Calculated properties

VRuIrPt in Pmmm / r2SCAN / Vzz at the V nucleus: -0.97 ×10²¹ V/m² / (Vxx − Vyy)/Vzz at the V site: 0.45 / magnitude of the V quadrupole coupling constant: 1.22 MHz / maximum vanadium nuclear quadrupole resonance (NQR) frequency: 0.257 MHz / Vzz at the Ru nucleus: -2.81 ×10²¹ V/m² / (Vxx − Vyy)/Vzz at the Ru site: 0.52